{"compound": "(2×1)-reconstructed Si(100) surface with each dimer atom capped by a single F", "system": "etch step (*Si)2(*SiF)SiF + HF(g) → (*Si)(*SiF)SiF2 + *SiH (HF breaking the Si-Si back bond; biaxially strained by +2%), 1.23 nm² cell", "method": "r2SCAN+rVV10", "product Si-F bond length (new bond) [angstrom]": 1.59, "product Si-H bond length (new bond) [angstrom]": 1.49}
{"compound": "noncrystalline SiO2 surface with 4.1 OH per 100 Å²", "system": "etch step (*O)2SiF2 + CH3F(g) → (*O)SiF3 + *OCH3 (CH3F breaking the Si-O back bond; once the site has reacted with 1 HF), at the Si that starts bonded to F at 1.57, F at 1.58, O at 1.60 and O at 1.61 Å, whose 1.61 Å bond breaks, 1.45 nm² cell", "method": "r2SCAN+rVV10", "remark": "one patch of a glass that a learned potential made; one site of one small amorphous model; the surface is metastable, as it has a lower form", "product Si-F bond length (new bond) [angstrom]": 1.58, "product O-C bond length (new bond) [angstrom]": 1.44}